Simulation summary

hexagonal ordered W₀.₇₅Mo₀.₂₅Se₂ [P6̄m2], ε_biax = -3% in the (0001) plane, all other strains zero
functional: GFN1-xTB (tight binding)
calculated band-gap energy: 1.04 eV

rhombohedral IrPt₂NiSi₂ [R3̄m]
functional: revPBE
DOS within ~0.2 eV of E_F: 0.604 states/eV per atom

tetragonal CaTiO3 [I4/mcm], +2.25% uniaxial strain along [100]
functional: PET-MAD-S 1.6 (machine-learned potential)
strain energy: 4.286 meV per atom
uniaxial stress (tension positive): 5.407 GPa

SiGe [P3m1], +0.75% uniaxial strain along [0001]
functional: SCAN
strain energy: 1.035 meV per atom
uniaxial stress (tension positive): 1.453 GPa